First-principles data

PBEsol gives the band of the antisymmetric deformation of SiH3 bonded to Ge (4 modes per cell) at the reacting site after the step Si2H6(g) → SiH3* + SiH3* (at two bonded surface atoms (bare Ge and bare Ge)) on otherwise H-covered Si(110) (1.3 nm² cell) (remark: not checked against measurements; the product may have lower forms; rough, from few k-points) an infrared intensity (per cell, summed over both in-plane directions) of 320 km/mol.
r²SCAN+rVV10 predicts that the band of the antisymmetric deformation of CH3 bonded to N (mixed with the antisymmetric deformation of CH3 bonded to C; scissor of CH2 bonded to C and N; 6 modes per cell) at the reacting site after the step O-H* + Hf(NEtMe)4 → O-Hf(NEtMe)3* + HNEtMe on amorphous SiO2 with 4.1 OH per nm² (1.5 nm² cell) (remark: not checked against measurements; one small patch, and a learned potential made the glass; the product may have lower forms) has an infrared intensity (per cell, field normal to the surface) of 9.6 km/mol.
PBEsol predicts that the band of the antisymmetric Zn-F stretch of F bonded to two Zn (mixed with the antisymmetric Zn-O stretch of O bonded to four Zn; the lower in wavenumber of 2 such; 4 modes per cell) on fluorinated wurtzite ZnO(10-10), with 11.9 F per nm² (1.3 nm² cell) (remark: not checked against measurements; less sure, as it couples to atoms that were held) has an infrared intensity (per cell, field normal to the surface) of 21 km/mol.
rev-vdW-DF2 gives the band of the bend of NH bonded to two Si (mixed with the antisymmetric Si-N stretch of NH bonded to two Si; the higher in wavenumber of 2 such; 4 modes per cell) on amorphous Si3N4 with 4.3 F and 4.3 NH per nm² (1.2 nm² cell) (remark: not checked against measurements; one small patch, and a learned potential made the glass) an infrared intensity (per cell, field normal to the surface) of 29 km/mol.
PBEsol predicts that the band of the torsion of OH bonded to Hf (mixed with the bend of OH bonded to two Hf; the higher in wavenumber of 2 such; one mode per cell) on amorphous HfO2 with 6.7 OH per nm² (1.2 nm² cell) (remark: not checked against measurements; one small patch, and a learned potential made the glass; rough, from few k-points) has an infrared intensity (per cell, summed over both in-plane directions) of 160 km/mol.